At the r2SCAN+rVV10 level, Pt2S3Se (space group Pm) (keeping the Sn2S3Se lattice) shows a min. optical phonon freq. at Γ (imag. as negative) of 99.20 cm-1.

At the HSE06 level, GaAl3BAs5 (space group R3m) (+1.5% (0001) biaxial strain, out-of-plane dimension fixed) shows a min. optical phonon freq. at Γ (imag. as negative) of 51.50 cm-1.

At the PET-OMat-S (machine-learned potential) level, CsRbBi2S4 (space group C2) (+1.2% [100]/[010] shear strain) shows a min. optical phonon freq. at Γ (imag. as negative) of 35.28 cm-1.

At the r2SCAN+rVV10 level, KSnBrI2 (space group P21/m) shows a min. optical phonon freq. at Γ (imag. as negative) of 15.12 cm-1.

According to PBEsol, K5AuP2 (space group R-3m) has a min. optical phonon freq. at Γ (imag. as negative) of 50.94 cm-1.

At the r2SCAN level, Li2Sc2STe3 (space group C2) (keeping the Li2In2STe3 lattice) shows a min. optical phonon freq. at Γ (imag. as negative) of 51.45 cm-1, an average high-frequency dielectric constant of 5.327 and a static refractive index n(0) averaged over directions of 2.308.

At the HSE06 level, RuLiZn2 (space group P4/mmm) shows a min. optical phonon freq. at Γ (imag. as negative) of 127.9 cm-1.

At the HSE06 level, SrRuP (space group P4/nmm) (-0.8% (001) biaxial strain) shows a min. optical phonon freq. at Γ (imag. as negative) of 82.90 cm-1.

According to PBEsol, Ni2InSn (space group Cmcm) has a min. optical phonon freq. at Γ (imag. as negative) of 39.50 cm-1.

At the r2SCAN level, KIrS2 (space group R3m) (under uniaxial strain of +3% in the [0001] direction) shows a min. optical phonon freq. at Γ (imag. as negative) of 97.36 cm-1.

At the PBEsol level, AlSc2In (space group Cmcm) shows a min. optical phonon freq. at Γ (imag. as negative) of 23.73 cm-1.

At the LDA level, SbRh3 (space group Pm-3m) (-1.2% (001) biaxial strain) shows a min. optical phonon freq. at Γ (imag. as negative) of 122.0 cm-1.